SiO2 on (110)-oriented Si, Si atom (bonded to 1 H at 1.70 Å and 4 Si at 2.34 to 2.52 Å; bonded to the added H; 7.0 Å into the Si from the interface) at interstitial H (charge -1; 8.4 Å into the Si from the interface) in a stack | r2SCAN ΔSCF on HSE06 geometries (remark: atoms' shifts narrowly missed their lab check; one small model of the interface; the frozen core made Si's shifts 12% too large in test molecules) | core-level Si 2p binding-energy shift (relative to the mean line inside the Si without the defect): -0.46 eV
Si4O5N2 on (001)-oriented Si, Si atom (bonded to 2 O at 1.62 to 1.64 Å and 2 N at 1.70 to 1.78 Å; bonded to the added O; 3.5 Å into the amorphous Si4O5N2 from the interface) at an N dangling bond (backed by two Si) with O in place of the N (charge 0; 3.6 Å into the amorphous Si4O5N2 from the interface) in a stack | r2SCAN ΔSCF on HSE06 geometries (remark: atoms' shifts narrowly missed their lab check; one small model of the interface; the frozen core made Si's shifts 12% too large in test molecules) | core-level Si 2p binding-energy shift (relative to the same atom without the defect): 0.37 eV
zircon-type hafnium(IV) silicate, nearest-neighbor V_O–V_O pair, charge -2, atom: Si with 3 O at 1.71 to 1.73 Å, 1.3 Å from the defect | PBEsol ΔSCF on r2SCAN geometries (remark: such values missed their lab check; the frozen core may make Si's shifts 10 to 20% too large) | core-level Si 2p binding-energy shift (relative to the perfect crystal): -1.99 eV
orthorhombic Hf0.5Zr0.5O2(100) on amorphous SiO2, Si atom (bonded to 4 O at 1.58 to 1.69 Å; 2.6 Å from the defect's centre; 0.9 Å into the amorphous SiO2 from the interface) at an O vacancy (charge +2; 0.4 Å into the orthorhombic Hf0.5Zr0.5O2 from the interface) in a stack | PBEsol ΔSCF on HSE06 geometries (remark: atoms' shifts narrowly missed their lab check; one small model of the interface; the alloy is an ordered stand-in; the frozen core made Si's shifts 12% too large in test molecules) | core-level Si 2p binding-energy shift (relative to the mean line inside the amorphous SiO2 without the defect): 0.55 eV | initial-state part of the Si 2p shift (relative to the mean line inside the amorphous SiO2 without the defect): 0.97 eV | final-state (screening) part of the Si 2p shift (relative to the mean line inside the amorphous SiO2 without the defect): -0.42 eV
SiO2/4H-SiC(11-20), Si atom (bonded to 2 O at 1.60 to 1.90 Å, 1 C at 1.90 Å and 1 Si at 2.44 Å; 1.6 Å from the defect's centre; 0.6 Å into the amorphous SiO2 from the interface) at an O vacancy with added H (charge +1; 0.7 Å into the amorphous SiO2 from the interface) in a stack | PBEsol ΔSCF on HSE06 geometries (remark: atoms' shifts narrowly missed their lab check; one small model of the interface; the passivant doesn't stay bonded at the defect; the frozen core made Si's shifts 12% too large in test molecules) | core-level Si 2p binding-energy shift (relative to the same atom without the defect): 0.54 eV | initial-state part of the Si 2p shift (relative to the same atom without the defect): 1.13 eV | final-state (screening) part of the Si 2p shift (relative to the same atom without the defect): -0.59 eV
Si3N4/Al0.25Ga0.75N system (polar Al0.25Ga0.75N orientations), Si atom (bonded to 4 N at 1.64 to 1.81 Å; 1.6 Å from the defect's centre; 4.3 Å into the amorphous Si3N4 from the interface at the N face (000-1) of Al0.25Ga0.75N) at an N dangling bond (backed by two Si) (charge -1; 3.5 Å into the amorphous Si3N4 from the interface at the N face (000-1) of Al0.25Ga0.75N) in a stack | PBEsol ΔSCF on HSE06 geometries (remark: atoms' shifts narrowly missed their lab check; one small model of the interface; the frozen core made Si's shifts 12% too large in test molecules) | core-level Si 2p binding-energy shift (relative to the mean line inside the amorphous Si3N4 without the defect): -0.96 eV | initial-state part of the Si 2p shift (relative to the mean line inside the amorphous Si3N4 without the defect): -0.97 eV | final-state (screening) part of the Si 2p shift (relative to the mean line inside the amorphous Si3N4 without the defect): 0.01 eV
Si(001)/SiO2/HfO2 stack, Si atom (bonded to 1 P at 2.31 Å and 3 Si at 2.35 to 2.37 Å; bonded to the added P; 1.8 Å into the Si from the Si/SiO2 interface at the channel's lower face) at a Si dangling bond (backed by two Si and one O) with P in place of the Si (charge 0; 0.4 Å into the Si from the Si/SiO2 interface at the channel's lower face) in a stack | HSE06 ΔSCF (remark: atoms' shifts narrowly missed their lab check; one small model of the interface; the frozen core made Si's shifts 12% too large in test molecules) | core-level Si 2p binding-energy shift (relative to the same atom without the defect): 0.28 eV